* clean Si(001)-2x1, As top layer, neutral Sn atom on Si's site, cell cross-section 2.36 nm² parallel to the surface: r²SCAN+rVV10 (remark: this method missed its lab check) E<sub>seg</sub>(9→2), negative = favourable -0.50 eV, E(layer 3, between dimer rows) − E(layer 9) -0.40 eV, E<sub>seg</sub>, 9th → 4th layer, between dimer rows (negative if favorable) -0.28 eV, ΔE<sub>seg</sub> (L9 → L4, sub-dimer-row site), <0 favourable 0.22 eV, E<sub>seg</sub>, 9th → 6th layer (negative if favorable) -0.01 eV
* indium zinc oxide (amorphous, 1 In per 2 Zn), Zn atom (neighbours O at 1.90, 1.91 and 1.93 Å; nearest metal Zn at 2.97 Å; 2.21 Å from the defect) at an O vacancy (charge +2; the missing O was bonded to 3 In and 1 Zn; nearest metals In at 2.2 Å, Zn at 2.2 Å, In at 2.5 Å, In at 2.5 Å and Zn at 3.2 Å): LAK on r²SCAN geometries (remark: such values missed their lab check; a learned potential made the glass; includes a lasting rearrangement of the glass) C_Q (e²qQ/h) of ⁶⁷Zn 49.4 MHz, quadrupolar asymmetry parameter η<sub>Q</sub> 0.22
* reaction Si<sub>2</sub>Cl<sub>6</sub>* → SiCl<sub>2</sub>SiCl<sub>3</sub>* + Cl* on Si-terminated Mo<sub>3</sub>Si(110) precovered with 3.0 PF<sub>3</sub> per nm², 1.35 nm² of surface per periodic cell: harmonic transition-state theory on optB88-vdW//rev-vdW-DF2 (remark: the same calculation in rev-vdW-DF2 missed its lab check on clean surfaces' barriers; the layer rearranges into a higher form than its reference, and a lower one may exist; may be too fast, as any rise to the separated fragments isn't counted) log10(k<sub>1</sub>/s⁻¹), forward step, T = 200 °C 7.2, log10(k<sub>1</sub>/s⁻¹), forward step, T = 300 °C 8.0, log10(k<sub>1</sub>/s⁻¹), forward step, T = 400 °C 8.5
* amorphous SiO2 with 4.1 OH per nm², band of the Mo-Cl stretch of Cl bonded to Mo (one mode per cell) at the reacting site after the step O-H* + (O)2MoCl3* → (O)3MoCl2* + HCl (earlier: MoCl5 binds at O-H and loses Cl as HCl, then the grafted group loses Cl as HCl to another O-H), 1.5 nm² cell: rev-vdW-DF2 (remark: such values missed their lab check in r2SCAN+rVV10; one small patch, and a learned potential made the glass; the product may have lower forms; less sure, as it couples to atoms that were held) band position (harmonic approximation) 419 cm-1
* diffusion of the Ge interstitial or interstitialcy along the Σ5 (001) twist grain boundary in diamond-cubic Si, Q = 0: DD-PBE0 (remark: not checked against measurements) barrier height for diffusive migration along [310] 1.51 eV, barrier height for diffusive migration along [-130] 1.64 eV, lowest-direction migration energy relative to bulk 0.96 eV, migration barrier in the easiest direction minus the bulk's, plus the segregation energy -0.63 eV
* adsorbate-free Cu(100), surface Cu atom (bonded to 8 Cu, and to N of the adsorbate; 0.3 Å above the adsorbate-free surface's top heavy atom) beside intact adsorbed HfCp(NMe2)3, adsorption density 0.99 nm⁻²: PBEsol ΔSCF on r²SCAN+rVV10 geometries (remark: its lab check passed, but had no case like this) E<sub>B</sub>(Cu 2p3/2) (E<sub>F</sub> = 0, calibrated to one experimental line) 932.57 eV, ΔE<sub>B</sub>(Cu 2p3/2) relative to the substrate line -0.24 eV
* reaction of aqueous Co(C<sub>2</sub>H<sub>3</sub>O<sub>2</sub>)<sub>2</sub>(H<sub>2</sub>O)<sub>4</sub> with C<sub>2</sub>H<sub>3</sub>O<sub>2</sub>⁻ to form Co(C<sub>2</sub>H<sub>3</sub>O<sub>2</sub>)<sub>3</sub>(H<sub>2</sub>O)<sub>3</sub>⁻ and H<sub>2</sub>O, ligand, in any protonation state: acetate: r²SCAN-D4/SMD//B3LYP-D4 with no outer waters (remark: the same calculation in ωB97M-V/SMD missed its lab check; the method's mean absolute error on like measurements is 10.1 log units) log stability constant (log₁₀ K) at 25 °C 5.1
* bare Al(111), band of the antisymmetric Mo-C stretch of C bonded to Mo and O (3 modes per cell) at the reacting site after the step Mo(CO)6 → Mo(CO)5* + CO*, 1.1 nm² cell: rev-vdW-DF2 (remark: not checked against measurements; the product may have lower forms) integrated IR absorption intensity per cell, polarised along the surface normal 0.0 km/mol
* monoclinic gallium(III) oxide, H<sub>i</sub>–Zn<sub>Ga</sub> complex, most favourable atomic arrangement for each defect charge: HSE06 hybrid DFT (remark: not checked against measurements) charge-state transition level (+1/0) referenced to the VBM 0.67 eV, pressure coefficient of ε(+1/0) − E<sub>V</sub> -11 meV/GPa, pressure coefficient of the (+1/0) transition level relative to the conduction band, as depth below the CBM 57 meV/GPa
* H⁺ release from aqueous [Pt(NO<sub>3</sub>)(H<sub>2</sub>O)<sub>3</sub>]⁺ to form dissolved [Pt(NO<sub>3</sub>)(OH)(H<sub>2</sub>O)<sub>2</sub>], ligand, in any protonation state: nitrate: PBE0-D3(BJ)/SMD//B3LYP-D4 with 12 explicit outer waters (remark: the same calculation in ωB97M-V/SMD missed its lab check; the method's mean absolute error on like measurements is 2.2 log units) acidity constant pK_a at 25 °C 0.4
* freestanding rutile-type SnO<sub>2</sub> (P42/mnm) nanosheet with (110) faces and a thickness of 4 cation layers, 2×1 supercell, 2 HF adsorbed on each surface per 43 Å² cell: PBEsol on r²SCAN+rVV10 geometries (remark: not checked against measurements; sensitive to the arrangement of H) magnitude of the vacuum-level step across the film 0.00 eV
* HfF<sub>4</sub>(100) slab, reaction Hf(CH3CN)2* + 4 F* → Hf vacancy + HfF4(CH3CN)2(g) at a top Hf atom (originally bonded to 6 F), simulation cell with a 1.52 nm² cross-section parallel to the surface: HSE06-D3(BJ)//r²SCAN+rVV10 (remark: not checked against measurements; a state may be metastable) desorption energy (E<sub>des</sub>) of the etch product 4.52 eV
* 4H-silicon carbide (P6<sub>3</sub>mc), V<sub>Si</sub>–S<sub>C</sub> complex, 4H polytype, charge 0, spin 1, on the hexagonal site of C and the hexagonal site of Si, about Cs symmetry, nucleus: Si with 4 C at 1.83 to 1.91 Å, 1.83 Å from the atom with the most spin, mean of 2 alike, the lower in isotropic coupling's size of 2 such: DD-PBE0 on HSE06 geometries atomic spin population (Voronoi partitioning) 0.010 electrons
* loss of N(CH<sub>3</sub>)<sub>2</sub> from adsorbed Al(N(CH<sub>3</sub>)<sub>2</sub>)F<sub>2</sub>, giving AlF<sub>2</sub>* + N(CH<sub>3</sub>)<sub>2</sub>* on Al-terminated D023-ZrAl<sub>3</sub>(110): rev-vdW-DF2 (remark: this method missed its lab check) energy barrier for the surface reaction from the adsorbed initial state 0.84 eV, transition-state energy relative to the gas-phase reactant -1.82 eV
* single Hf adatom on the bare W termination of WC(0001): rev-vdW-DF2 (remark: the same calculation in r2SCAN+rVV10 missed its lab check on barriers) ΔE<sub>hop</sub>, easy direction 0.157 eV
* CdMg<sub>3</sub>Te<sub>4</sub> (P-43m), Ag<sub>Cd</sub> defect, ordered alloy: r²SCAN+rVV10 with HSE06 band edges (remark: a further charge may be stable; this method missed its lab check) q<sub>max</sub> (stable charge states) 0.00 e, lowest stable charge state q -1 e
* amorphous phase of In-Ga-Zn-O with 1:2:1 cation stoichiometry, In atom (bonded to 5 O; 3.71 Å from the defect) at an O vacancy holding one H (charge +1; as H on metal; the missing O was bonded to 2 In and 1 Ga; nearest metals Ga at 1.9 Å, In at 2.3 Å, In at 2.3 Å, Zn at 3.0 Å and In at 3.7 Å): LAK on r²SCAN geometries (remark: such values missed their lab check, which had only other elements; a learned potential made the glass) QCC C_Q for In-115 -178 MHz
* bare cubic TaN(100), distorted, C atom (bonded to H, C and N, and to Ta of the surface; one of 2 alike) of intact adsorbed pyrrole, coverage 0.65 per nm²: PBEsol ΔSCF on r²SCAN+rVV10 geometries (remark: not checked against measurements; the thin slab distorts; the surface is metastable, as it has a lower form; the slab is probably too thin, so it may be 0.4 eV off) core-level C 1s binding-energy shift (relative to C bonded to H, N and C in gaseous pyrrole, after adding the adsorbate-free surface's work function) -2.30 eV
* NiSi (Pnma), interstitial Cd: RPBE on r²SCAN geometries (remark: not checked against measurements; it pushes an atom of Ni off its site) Cd defect formation energy (reference: elemental bulk Cd) 3.37 eV
* m-hafnia, H<sub>i</sub>–Nb<sub>Hf</sub> complex, charge +1, spin 1/2, about C1 symmetry, nucleus: Hf with 7 O at 2.04 to 2.24 Å, 3.52 Å from the atom with the most spin: DD-PBE0 on HSE06 geometries (remark: hardly checked against measurements for such a metal; the isotropic part lacks core polarization) Hf-177 isotropic HFCC 12.2 MHz, axial part (A∥ − A<sub>iso</sub>)/2 of the ¹⁷⁷Hf hyperfine tensor 0.50 MHz
* t-phase HfO<sub>2</sub> (P42/nmc) with 6.25% Eu (cation-site basis) and 1.56% compensating O vacancies (O-site basis), fully relaxed, single Hf<sub>30</sub>Eu<sub>2</sub>O<sub>63</sub> SQS: GGA-PBEsol (remark: the same calculation in r2SCAN+rVV10 missed its lab check; the tetragonal cell is distorted, and is tetragonal only on average) relative energy with respect to the ferroelectric Pca2_1 phase 27.5 meV per formula unit
* intermediate in the gas-phase ligand metathesis IrCl(CO)3 + AlI3 → IrI(CO)3 + AlClI2, singlet, containing both reactant and product bonds, off the reaction pathway: ωB97X-D3(BJ) d(Al–Cl) for the bond formed by the reaction 2.25 Å, Mayer bond order for the aluminum–chlorine bond established in the course of the reaction 0.74
* gas-phase dissociative electron attachment e⁻ + TiH(vinyl)3 → TiH(vinyl)2⁻ (rearranged) + C2H3: PBE0-D3(BJ)//ωB97X-D3(BJ) (remark: not checked against measurements) thermochemical threshold at 0 K 2.14 eV
* Cl-loss step SiBrCl* → SiBr* + Cl* on the ScSi(010) slab (Sc/Si-terminated, bulk cell edges c < a < b): RPBE//rev-vdW-DF2 (remark: the barrier may be far too high, as the path may not begin at the reactant's lowest pose; the saddle is mainly another motion than the bond's breaking) energy barrier for the surface reaction from the adsorbed initial state 0.40 eV
* AlAs<sub>8</sub>Ga<sub>7</sub> (F-43m), Ag<sub>i</sub> defect, ordered alloy, under the most favorable growth conditions for the defect, Δμ_Ag = 0 eV relative to the elemental phase: r²SCAN with HSE06 band edges + a hydrogenic model with r²SCAN's band mass (remark: a lower state may be missing; not checked against measurements) energy of formation for net charge 0 with the electron chemical potential at the VBM 2.85 eV
* wurtzite ZnO (P63mc), Ag on Zn's site next to N on O's site, charge -1, C3v symmetry: r2SCAN meta-GGA mean N–Zn distance (defect N to 3 Zn neighbours) 1.914 Å, net spin magnetic moment 1 μB
* diamond(111), with one H on each top C atom, after replacing 9.1 H per nm² by F, removal of one surface atom as CF4(g), simulation cell with a 0.88 nm² cross-section parallel to the surface: HSE06//r²SCAN+rVV10 (remark: not checked against measurements; an upper bound) E<sub>removal</sub> (easiest site found, any ligands from the surface) 8.56 eV
* AlCl3 adsorbed on the mixed aluminum/rhodium-terminated (110) face of RhAl already covered with 5.9 chlorine atoms per square nanometer, A = 1.01 nm²: optB88-vdW//rev-vdW-DF2 (remark: the same calculation in rev-vdW-DF2 missed its lab check on clean surfaces; an adsorbed state may be short-lived) adsorption energy (negative values indicate binding) -1.12 eV
* HfO<sub>2</sub> (polar orthorhombic, No. 29) doped with Sr and W on 6.25% and 6.25% of the cation sites respectively, fully relaxed, single Hf<sub>28</sub>Sr<sub>2</sub>W<sub>2</sub>O<sub>64</sub> SQS: r2SCAN meta-GGA one third of the trace of the static dielectric tensor at fixed strain 24.7, static dielectric tensor component ε<sub>11</sub> at fixed strain, with 1 along the long axis a 20.9, b-axis static k value at fixed strain 27.4, ε<sub>c</sub> at fixed strain (static, polar axis) 25.6
* Co (P63/mmc), free-standing 1.7 nm thick (10-10) film, 16 atomic layers, both faces Co-terminated and cut 0.71 Å above the next layer, 300 K, current along [1-210], by projection on atomic spheres: GGA-PBEsol fraction of the ballistic conductance carried by layer 7 from the top 5.9 %, fraction of the ballistic conductance carried by layer 8 from the top 6.2 %
* single Sr atom on suspended single-layer 1T-HfSe<sub>2</sub> with one V_Se in the top face: rev-vdW-DF2 on r²SCAN+rVV10 geometries (remark: the same calculation in r2SCAN+rVV10 missed its lab check; may not be converged) E<sub>TS</sub> (through-sheet penetration, free atom = 0) 0.03 eV, energy difference between the penetration transition state and an adatom on the pristine sheet, positive if the transition state is higher 3.19 eV
* the reaction Al(CH3CH(CH2)CH3)2* + RuCl4* → Al(CH3CH(CH2)CH3)2Cl* + RuCl3* on Al/Ru-terminated RuAl(110): harmonic transition-state theory on rev-vdW-DF2 (remark: this method missed its lab check on barriers) common logarithm of the rate constant of the forward reaction in s⁻¹ per site, at 200 °C and unit coverages 3.9, common logarithm of the rate constant of the forward reaction in s⁻¹ per site, at 300 °C and unit coverages 5.4, common logarithm of the rate constant of the forward reaction in s⁻¹ per site, at 400 °C and unit coverages 6.4, log10 of the backward rate constant in site⁻¹ s⁻¹ at 300 °C and unit coverages 6.6